With r2SCAN, we obtain for dihafnium silicide (Hf2Si) [I4/mcm] a stiffness matrix element C11 of 275 GPa, a stiffness matrix element C12 of 89.2 GPa, a stiffness matrix element C13 of 79.4 GPa, a stiffness matrix element C33 of 288 GPa, a stiffness matrix element C44 of 129 GPa and a stiffness matrix element C66 of 97.0 GPa.